Computed values

Within HSE06, the Ti–N complex (Ti_Hf–N_i) in m-HfO2 (charge 0, spin 1/2, about C1 symmetry, nucleus: N with 1 O at 1.32 Å, 1 Ti at 2.04 Å and 2 Hf at 2.24 to 2.45 Å, part of the defect and with the most spin) (remark: this charge is never the stable one) is found to have a smallest-magnitude principal value of the ¹⁴N hyperfine tensor of -8.92 MHz, a ¹⁴N A-tensor eigenvalue of intermediate magnitude of -13.8 MHz, a largest-magnitude principal value of the ¹⁴N hyperfine tensor of 75.5 MHz and a part of the ¹⁴N hyperfine constant a_iso due to core-electron spin polarization of -29.9 MHz. The band of the scissor of NH2 bonded to Hf and Si (mixed with the scissor of NH2 bonded to Si; one mode per cell) at the reacting site after the step N-H* + Hf(NMe2)4 → N-Hf(NMe2)3* + HNMe2 on β-Si3N4(10-10) with 4.5 NH2 and 4.5 NH per nm² (1.3 nm² cell) was studied in PBEsol (remark: not checked against measurements; the product may have lower forms), where its I_IR per cell (E ⊥ surface) equals 0.9 km/mol.